Simulation summary

1. amorphous In-Zn-O with In:Zn = 2:1, 48 In atoms, quenched structure 4, no defects: r2SCAN with semicore states (remark: such values missed their lab check, which had only other elements; a learned potential made the glass) mean absolute ¹¹⁵In NQCC (C_Q) over all In nuclei 221 MHz, mean indium-115 quadrupolar coupling magnitude C_Q for the 25 atoms with 5 oxygen nearest neighbours 247 MHz, mean indium-115 quadrupolar coupling magnitude C_Q for the 20 atoms with 6 oxygen nearest neighbours 189 MHz